DFT results

formula  symmetry  functional  remark  ΔE_mix vs. I4/mmm Sr4Bi2O and I4/mmm Sr4Sb2O [meV per atom]
Sr8Bi3SbO2  Amm2  DFT-PBEsol  doubtful: a reported test of magnetic order or of stability may not show what is said of it  -1.663